Computed values

| formula | functional | remark | calculated E$_g$ (Tauc) [eV] | refractive index at 633 nm |
|---|---|---|---|---|
| Al$_{31.6}$Si$_{11.1}$O$_{32.7}$N$_{24.6}$ glass | r2SCAN with HSE06's shift | a learned potential made the glass | 4.74 | 1.833 |
| Si$_{17.8}$B$_{11}$P$_{5.5}$O$_{65.8}$ glass | r2SCAN with HSE06's shift | a learned potential made the glass | 8.12 | 1.467 |
| amorphous Hf52Zr29Al19 oxide | r2SCAN with HSE06's shift | a learned potential made the glass | 5.35 | 2.066 |
| Hf$_{23.4}$Si$_{13.1}$O$_{44.4}$N$_{19}$ glass | r2SCAN with HSE06's shift | a learned potential made the glass | 4.02 | 2.093 |